Simulation summary

GGA-PBEsol gives the Cu-Ni-Sn compound Cu2Ni3Sn2 (Cm) a density of states within about 0.2 eV of the Fermi level of 0.642 states/eV per atom.

r²SCAN gives the (111) surface of Hf2Co6B (Fm-3m) (12.9 Å film) a surface energy of 2.58 J/m2.

r²SCAN predicts that neutral interstitial Pt (Pt(i)) in Mg-Pt-Al compound Mg3Pt3Al2 (P63/mcm) (32-atom cell) has a largest shift of a host atom of 0.217 Å.

mBEEF gives the (100) facet of hafnium tungsten silicide HfWSi (Pnma) (13.8 Å film) a density of states within about 0.2 eV of the Fermi level of 0.490 states/eV per atom.

AM05 gives a neutral Ni monovacancy (VNi) in Ni-Ag-Al compound NiAgAl3 (R3m) (35-atom cell, from the pure elements) (remark: doubtful: it includes the strain energy of another functional's geometry) a defect formation energy of 1.00 eV.

GGA-PBEsol predicts that the (110) surface of LiNbIrAl (F-43m) (10.8 Å film) has a calculated band gap of 0.00 eV.

GGA-PBEsol gives chalcopyrite zinc silicon phosphide (I-42d) a volume of 18.7 Å³/atom.

AM05 predicts that substitutional Te on the As site (TeAs) (next to 3 Ga and 1 In) in Ga2InPAs2 (Cm) (1 in 12) (remark: doubtful: it includes the strain energy of another functional's geometry) has a substitution energy of 0.81 eV.

HISS gives the (11-20) facet of calcium nitride hydride (Ca2NH) (R-3m) (3.5 Å film) an ionization energy of 3.31 eV.

r2SCAN+SOC predicts that the (101) facet of Ta-V-Mo compound Ta5VMo4 (P4/mmm) (9.4 Å film) (remark: doubtful: it includes the strain energy of another functional's geometry) has a surface energy of 3.33 J/m2.

r²SCAN gives substitutional Se on the Bi site (SeBi) in hexagonal potassium bismuthide (P63/mmc) (1 in 6) a lattice constant a of 6.146 Å, a lattice constant c of 10.95 Å, a mean distance from the doped site to its 11 nearest neighbours of 3.836 Å and a change in volume per atom of -1.037 %.

r²SCAN gives substitutional Nb on the Au site (NbAu) (next to 10 Au and 2 Sn) in zeta′-SnAu5 (1 in 20) a lattice constant a of 5.160 Å, a lattice constant c of 14.40 Å, a mean distance from the doped site to its 12 nearest neighbours of 2.933 Å and a change in volume per atom of 0.150 %.